DFT results

## amorphous Al2O3 with 7.2 OH groups/nm², surface O atom (bonded to 2 Al, and to Zr of the adsorbate; 0.7 Å below the adsorbate-free surface's top heavy atom) beside reacted Zr(NMe2)4 (turned into C8H25N4Zr (with H from the slab, on O)), adsorbate coverage of 0.45 per nm²
r2SCAN on r2SCAN+rVV10 geometries results
remark: one small patch, and a learned potential made the glass; the surface is metastable, as it has a lower form; other products may be lower
ground-state q_Bader(O): -1.56 e
Bader charge on O in the core-hole state, including the charge of the hole: -0.90 e

## hydroxyl-terminated beta-Ga2O3 (010) surface carrying 5.8 OH/nm² at terminal sites and 5.8 OH/nm² at bridging sites, surface O atom (bonded to 2 H and Ga; donating 2 H bonds to O; 0.5 Å below the adsorbate-free surface's top heavy atom) beside the adsorbed product of the step O-GaMe2* → O-Ga(CH2)* + CH4 (earlier: GaMe3 binds at O-H and loses Me as CH4), adsorbate coverage of 0.73 per nm²
r2SCAN on r2SCAN+rVV10 geometries results
remark: the product may have lower forms
ground-state q_Bader(O): -1.35 e
Bader charge on O in the core-hole state, including the charge of the hole: -0.86 e

## amorphous InGaZnO4 with 6.9 OH groups/nm², surface O atom (bonded to Ga and 2 In; 3.2 Å below the adsorbate-free surface's top heavy atom) beside the adsorbed product of the step O-H* + O-ZnEt* → (O)2Zn* + C2H6 (earlier: ZnEt2 binds at O-H and loses Et as C2H6), adsorbate coverage of 0.86 per nm²
r2SCAN on r2SCAN+rVV10 geometries results
remark: one small patch, and a learned potential made the glass; the surface is metastable, as it has a lower form; the product may have lower forms
ground-state q_Bader(O): -1.26 e
Bader charge on O in the core-hole state, including the charge of the hole: -0.80 e

## monoclinic HfO2 in No. 14, Al-Zr pair (Al_Hf–Zr_Hf), defect charge of -1
r²SCAN results
O Bader charge (one atom, 0.7 Å from the defect center): -1.40 e
O Bader charge (one atom, 2.2 Å from the defect center): -1.38 e
q_Bader(O) averaged over 2 atoms 2.4 Å from the defect center: -1.38 e
Hf Bader charge (one atom, 2.8 Å from the defect center): 2.64 e
O Bader charge (one atom, 2.9 Å from the defect center): -1.30 e
net Bader charge of one oxygen atom located 3.0 Å from the center of the defect, for the lower-valued of 2 kinds of site there: -1.36 e

## clean m-ZrO2(-111), O atom (bonded to O, and to 2 Zr of the surface) of intact adsorbed O3, adsorbate coverage of 0.75 per nm²
r2SCAN on r2SCAN+rVV10 geometries results
remark: less sure, as electrons probably drifted into a level that the hole pulls down
Bader charge on O in the core-hole state, including the charge of the hole: -0.37 e
increase in the adsorbate's Bader electron population with the core hole (an overestimate of the charge transfer): 0.43

## TiN(111), with a full layer of NH in the places of the next N, O atom (in HO2; bonded to O, and to Ti of the surface) of reacted O3 (split into HO2 (with H from the slab, on Ti) and O (on Ti)), coverage 1.08 per nm²
r2SCAN on r2SCAN+rVV10 geometries results
remark: an idealized termination; other products may be lower
ground-state q_Bader(O): -0.54 e
Bader charge on O in the core-hole state, including the charge of the hole: -0.37 e
increase in the adsorbate's Bader electron population with the core hole (an overestimate of the charge transfer): 0.72

## La2O3(0001) (hexagonal phase, clean surface), O atom (bonded to Mo, and to La of the surface; one of 2 alike) of intact adsorbed MoO2Cl2, adsorbate coverage of 0.83 per nm²
r2SCAN on r2SCAN+rVV10 geometries results
remark: a little less sure, as it converged slowly
Bader charge on O in the core-hole state, including the charge of the hole: -0.60 e
increase in the adsorbate's Bader electron population with the core hole (an overestimate of the charge transfer): 0.28

## rocksalt MgO, B-B pair (B_Mg–B_Mg), defect charge of 0
r²SCAN results
remark: leaves out electrons in basins with no nucleus
q_Bader(O) averaged over 2 atoms 3.9 Å from the defect center: -1.64 e

## cubic Y2O3 in Ia-3, Zr on Y's site next to interstitial O, charge -1, on the Y site with 6 O at 2.25 to 2.33 Å, atom: O with 1 Zr at 2.06 Å, 3 Y at 2.26 to 2.29 Å and 4 O at 2.51 to 2.65 Å, part of the defect
r²SCAN results
O Bader charge q (ground state): -1.36 e
change in O Bader charge relative to the perfect crystal: 0.11 e

## HfZrO4 in Pc, Sc on Hf's site next to interstitial H, polar orthorhombic phase, Hf and Zr in alternate (001) planes, charge -2
r²SCAN results
O Bader charge (one atom, 2.7 Å from the defect center): -1.35 e
O Bader charge (one atom, 3.1 Å from the defect center): -1.33 e
q_Bader(O) averaged over 2 atoms 3.2 Å from the defect center: -1.33 e
O Bader charge (one atom, 3.3 Å from the defect center): -1.35 e
q_Bader(O) averaged over 2 atoms 3.4 Å from the defect center: -1.34 e
Hf Bader charge (one atom, 3.8 Å from the defect center): 2.65 e

## Ta5N6 in P63/mcm, O migration by the interstitial mechanism, at the highest saddle for diffusion in three dimensions, O next to 3 Ta and 4 N, host N displaced off the lattice sites
r²SCAN results
remark: the real crystal is probably full of vacancies, unlike this ideal one
Bader charge on O: -1.16 e
V_Bader(O): 8.4 Å³

## α-quartz O2Si in No. 154, Hf-vacancy pair (Hf_Si–Va_O), charge +2, atom: O with 1 Si at 1.61 Å and 1 Hf at 1.94 Å, 1.9 Å from the defect
r²SCAN results
O Bader charge q (ground state): -1.38 e
change in O Bader charge relative to the perfect crystal: 0.24 e